Task: estimate the r2SCAN result for Mg_W in a-W<sub>50</sub>Si<sub>20</sub>N<sub>30</sub> (mean over sites) (remark: not checked against measurements; a learned potential made the glass; only 2 sites gave a value; sites were chosen for an easy hop of the host's atom).
Answer: binding energy to a neighbouring W vacancy (positive if they attract) 0.33 eV and activation energy of the vacancy hop relative to W's own (barrier difference less binding) -1.87 eV

Q: What does r2SCAN give for Zr_W in a-W<sub>2</sub>C (mean over sites) (remark: not checked against measurements; a learned potential made the glass; sites were chosen for an easy hop of the host's atom)?
A: The binding energy to a neighbouring W vacancy (positive if they attract) is 0.26 eV, the barrier to hop into a neighbouring W vacancy is 0.39 eV and the activation energy of the vacancy hop relative to W's own (barrier difference less binding) is -0.87 eV.

Task: estimate the PBEsol on r2SCAN geometries result for Au_W in a-W<sub>39</sub>Si<sub>23</sub>N<sub>38</sub> (mean over sites) (remark: not checked against measurements; a learned potential made the glass; only 1 site gave a value; sites were chosen for an easy hop of the host's atom).
Answer: binding energy to a neighbouring W vacancy (positive if they attract) 1.25 eV and activation energy of the vacancy hop relative to W's own (barrier difference less binding) -1.45 eV